[r²SCAN+U] MgCuO2 [P4/mmm]: site magnetic moment (max.) = 0.56 μ_B, magnetic polarization J = 0.00 T, energetic preference for ferromagnetism over the lowest-lying alternative ordering = -165 meV per magnetic atom
[r²SCAN] WIrAg2O6 [P-1] (remark: the magnetic order is undecided): site magnetic moment (max.) = 0.09 μ_B, magnetic polarization J = 0.01 T, absolute value of the spin polarization at E_F = 8 %